Computed values

| Crystal | Space group | Theory | Volume that the loosest Li atom takes up [Å³] | Change of the cell's net moment with one Li atom removed [μB] |
|---|---|---|---|---|
| Li6Zn3(BO3)4 | P-1 | DFT (r2SCAN) | -0.1 | 0.90 |